At the collision theory for hard spheres 5 Å across level, the ligand-exchange reaction SnCl4 + Al(N(CH3)2)3 → Sn(N(CH3)2)Cl3 + Al(N(CH3)2)2Cl in the gas phase (remark: not checked against measurements; no saddle was found, and the real rate may be far lower; the pair may be trapped as a complex) shows a log10 of an upper limit on the rate constant (cm³ molecule⁻¹ s⁻¹) at 100 °C in the high-pressure limit of -9.7, a log10 of an upper limit on the rate constant (cm³ molecule⁻¹ s⁻¹) at 200 °C in the high-pressure limit of -9.6, a log10 of an upper limit on the rate constant (cm³ molecule⁻¹ s⁻¹) at 300 °C in the high-pressure limit of -9.6 and a log10 of an upper limit on the rate constant (cm³ molecule⁻¹ s⁻¹) at 400 °C in the high-pressure limit of -9.5.
At the DD-PBE0 on HSE06 geometries level, the Ir(Al) defect in alpha-Al2O3 (R-3c) (charge +1, spin 1/2, about C3 symmetry, nucleus: Ir with 6 O at 1.97 to 1.99 Å, part of the defect and with the most spin) (remark: transition-metal guests' couplings missed their lab check; much of the isotropic part may be the PAW potential's error; the PAW potential made test molecules' isotropic parts too large; the orbital term is left out, and may be large; the isotropic part lacks core polarization) shows a Fermi contact hyperfine coupling of ¹⁹³Ir of -92.8 MHz.
According to HSE06-D3(BJ)//r²SCAN+rVV10, the etch step NF3(g) → F (on 1 In) + NF2 (on 1 As) (NF3 breaking its N-F bond) on (110) face of In0.5Ga0.5As with no preadsorbed species (1.46 nm² cell) (remark: not checked against measurements; the alloy is an ordered stand-in) has an energy of adsorption before reaction (negative = favourable) of -0.15 eV and a product energy relative to the separated reactants of -1.66 eV.
At the PBEsol level, Al grain-boundary diffusion in the (11-22)[1-100] symmetric tilt GB of HCP Ru (remark: the same calculation in r2SCAN missed its lab check) shows an E_m(Al_Ru–V_Ru) along [1-100] of 2.06 eV and an E_m(Al_Ru–V_Ru) along [11-2-3] of 1.51 eV.